First-principles data

Task: estimate the DFT-r2SCAN result for HfPdAl in Pnma.
Answer: V<sub>zz</sub> at the Hf nucleus 10.8 ×10²¹ V/m², electric field gradient asymmetry η at the hafnium nucleus 0.71, magnitude of e²qQ/h at the Hf site 879 MHz, frequency of the uppermost Hf NQR line 178 MHz, V<sub>zz</sub> at the Pd nucleus -4.98 ×10²¹ V/m² and electric field gradient asymmetry η at the palladium nucleus 0.92